Computed values

Crystal & System & Theory & Remark & log10(net TOF / s⁻¹) at 150 °C, without competing reactions & log10(net TOF / s⁻¹) at 250 °C, without competing reactions & log10(net TOF / s⁻¹) at 350 °C, without competing reactions \\
\hline
a-SiO$_{2}$ with a surface OH coverage of 4.1 per nm² & reaction O-H* + HfI4 → O-HfI3* + HI at a full inhibitor layer of bis(dimethylamino)dimethylsilane (bound by SiMe2(NMe2)2 + H* → SiC4H12N* + C2H7N; 2.1 per nm²), less one molecule per cell,, 1.45 nm² cell, gas at 10 Pa & transition-state theory on HSE06-D3(BJ)//r²SCAN+rVV10 & not checked against measurements; an unconfirmed saddle; one patch of a glass that a learned potential made; the reference layer relaxed to a lower form; the separated products may be too high; the slab has a lower form; with estimated vibrations & 3.9 & 3.5 & 2.8 \\
amorphous Si$_{3}$N$_{4}$ with 4.3×10¹⁴ cm⁻² NH$_{2}$ and 4.3×10¹⁴ cm⁻² NH & reaction N-H* + MoO2(acac)2 → N-MoO2(acac)* + Hacac (MoO2(acac)2 = bis(acetylacetonato)dioxomolybdenum) at a full inhibitor layer of acetic acid (bound by AcOH + NH2* → C2H3O2* + NH3; 4.3 per nm²), 1.16 nm² cell, gas at 10 Pa & transition-state theory on optB88-vdW//r²SCAN+rVV10 & not checked against measurements; an unconfirmed saddle; its edge-sharing tetrahedra may be unusually reactive; one patch of a glass that a learned potential made; the slab has a lower form; with estimated vibrations & -12.8 & -11.1 & -10.0 \\